{"formula": "rhombohedral ordered CoSe₀.₇₅S₁.₂₅", "sg": "R3", "xc": "SevenNet-0 (machine-learned potential)", "polycrystalline transverse sound velocity [km s⁻¹]": 2.908, "θ_D^el [K]": 393.6}